Simulation summary

When γ-PdCl$_2$ is calculated with HSE06+D3, the formation energy per atom is -0.67 eV per atom. When PdCl2 (phase not stated) is measured, the formation enthalpy is -45.4 kcal/mol, or -0.656 eV/atom (298 K).

When Sc(IO$_3$)$_3$ (R$\bar{3}$) is calculated with r2SCAN+rVV10, the formation energy per atom is -1.06 eV per atom.